First-principles data

Calculations on the reaction N-H* + Rh(acac)3 → N-Rh(acac)2* + Hacac (Rh(acac)3 = tris(acetylacetonato)rhodium) on amorphous Si₃N₄ film surface with NH₂ and NH site densities of 4.3 and 4.3 nm⁻², respectively (in-plane cell area 2.33 nm²) with r2SCAN+rVV10 (remark: its edge-sharing tetrahedra may be unusually reactive; one patch of a glass that a learned potential made; the slab has a lower form) yield a d(Rh–N) of the new bond in the product of 1.95 Å.